Calculated properties

Calculations on a Fe_Ag center in orthorhombic Ag2 Cd1 Ge1 S4 (space group Pmn21) (1 out of 8) with r2SCAN meta-GGA yield a substitution energy of 0.37 eV.

Calculations on a Sb_W center in monoclinic tungsten diphosphide (space group C2/m) (1 out of 12) with PET-MAD-S 1.6 (machine-learned potential) yield a substitution energy of 3.91 eV.

Calculations on a Cd_Al center (4-fold site) in orthorhombic Al1 Sr1 (space group Cmcm) (1 out of 16) with GGA-PBEsol yield a substitution energy of -0.17 eV.

Calculations on a Bi_Si center (site 2 of 2) in tetragonal C8 Mo1 Si7 (space group I-4m2) (1 out of 14) with HSE06 hybrid DFT yield a substitution energy of 5.72 eV.

With GGA-PBEsol, we obtain for a Zn_In center in tetragonal Ba4 In2 O1 (space group I41/amd) (1 out of 8) a substitution energy of 1.05 eV.

With MACE-MPA-0 (machine-learned potential), we obtain for W substituting for Cr in CrN2 (space group P63/mmc) (1 in 18) a substitution energy of -0.12 eV.

With PET-OMat-S (machine-learned potential), we obtain for Ta substituting for Nb in NbFeNi2 (space group I4/mmm) (1 in 9) a substitution energy of -0.27 eV.

With rVV10, we obtain for a Bi_Te center (site 3 of 3) in monoclinic tantalum ditelluride (space group C2/m) (1 out of 18) a substitution energy of 1.17 eV.